Calculated properties

| formula | space group | functional | remark | highest optical phonon frequency at Γ [cm⁻¹] |
|---|---|---|---|---|
| InAsO4 | #14 | DFT-PBEsol | without LO-TO splitting | 750 |
| Ti2FeIr2PdAl2 | P-4m2 | DFT (r2SCAN) | without LO-TO splitting | 356 |
| TaPt6Sn | #123 | hybrid DFT (HSE06) | without LO-TO splitting | 178 |
| Pd6Se | R-3m | DFT-PBEsol | without LO-TO splitting | 229 |
| Ba2AlBi5 | #107 | PET-OMat-S (machine-learned potential) | without LO-TO splitting | 173 |
| Ni7Pd2 | #189 | DFT-PBEsol | without LO-TO splitting | 289 |
| MnPd2Al | #139 | DFT-PBEsol | without LO-TO splitting | 274 |
| AuNiAl2 | #156 | PET-OMat-S (machine-learned potential) | without LO-TO splitting | 367 |